Computed values

rock-salt AgF (space group Fm-3m) / PET-MAD, harmonic, on a structure that the potential relaxed and DFT didn't / TO phonon at Γ: 203 cm⁻¹ [experiment: zone-centre TO phonon 5.1 THz, or 170 cm⁻¹ (NaCl structure)]
cubic CoO (space group Fm-3m) / r2SCANh / TO phonon at Γ: 358 cm⁻¹ [experiment: zone-centre TO phonon 349 cm⁻¹ (infrared)]
cubic SrTiO3 / B3LYP (remark: the highest polar mode's) / TO phonon at Γ: 522 cm⁻¹
AlN (space group F-43m) / revPBE / TO phonon at Γ: 626 cm⁻¹ [experiment: zone-centre TO phonon 655 cm⁻¹ (zincblende)]
perovskite KCoF3 / B3LYP (remark: the highest polar mode's) / TO phonon at Γ: 217 cm⁻¹
CaF2 (space group Fm-3m) / DFT (LDA) / TO phonon at Γ: 278 cm⁻¹ [experiment: zone-centre TO phonon 257 cm⁻¹ (fluorite)]
sphalerite (ZnS) / r2SCAN0 / TO phonon at Γ: 279 cm⁻¹ [experiment: zone-centre TO phonon 278 cm⁻¹ (zincblende, Raman)]
spinel ZnCo2O4 / B3LYP (remark: the highest polar mode's) / TO phonon at Γ: 661 cm⁻¹
orthorhombic YFeO3 (space group Pnma) / DFT-PBE (remark: the highest polar mode's) / TO phonon at Γ: 511 cm⁻¹
zinc-blende CdTe (space group F-43m) / DFT-PBEsol / TO phonon at Γ: 141 cm⁻¹ [experiment: zone-centre TO phonon 139 cm⁻¹ (zincblende, 298 K)]
zincblende InAs / r2SCAN+rVV10 / TO phonon at Γ: 214 cm⁻¹ [experiment: zone-centre TO phonon 6.57 THz (cubic)]
3R-CuCrO2 / DFT-r2SCAN (remark: the highest polar mode's) / TO phonon at Γ: 688 cm⁻¹
rocksalt MgS (space group Fm-3m) / SCAN / TO phonon at Γ: 239 cm⁻¹ [experiment: zone-centre TO phonon 251 cm⁻¹ (NaCl type)]
rutile ZnF2 / revPBE (remark: the highest polar mode's) / TO phonon at Γ: 323 cm⁻¹
rocksalt CdO / LAK / TO phonon at Γ: 245 cm⁻¹ [experiment: zone-centre TO phonon 32.5 meV]
γ-CuBr (space group F-43m) / PBE0 / TO phonon at Γ: 126 cm⁻¹ [experiment: zone-centre TO phonon 135 cm⁻¹ (zincblende, 40 K)]